Compound	Space group	Method	Result	measured
orthorhombic Bi3Tm2Tl5Te10	Cmcm, #63	r2SCAN+rVV10	density 7.88 g/cm³; energy above competing phases 13 meV/atom	-
ErPd2In	Fm-3m	GGA-PBE	density 10.64 g/cm³; energy above competing phases -34 meV/atom; states at Fermi level 0.49 per eV per atom	-
Na2HgSiS4	I-4	r2SCAN meta-GGA	density 3.43 g/cm³	-
orthorhombic VTl3Se2S2	Fmm2, #42	r2SCAN+rVV10	density 6.65 g/cm³; energy above competing phases -1 meV/atom; cohesive energy 3.62 eV/atom	-
cubic barium tin oxide	Pm-3m, #221	r2SCAN meta-GGA	density 7.16 g/cm³; energy above competing phases -36 meV/atom; cohesive energy 5.23 eV/atom	density 7.232 g/cm³ (perovskite type, X-ray cell volume)
orthorhombic Co4CaO5	Cmc21, #36	r2SCAN+U	density 4.60 g/cm³	-
rhombohedral Ir15Mo4U	R-3m, #166	r2SCAN meta-GGA	density 19.69 g/cm³; energy above competing phases 36 meV/atom; cohesive energy 7.13 eV/atom; states at Fermi level 0.70 per eV per atom	-
cubic CdPd2Li	Fm-3m, #225	r2SCAN meta-GGA	density 8.93 g/cm³; energy above competing phases -14 meV/atom; cohesive energy 3.17 eV/atom; states at Fermi level 0.18 per eV per atom	-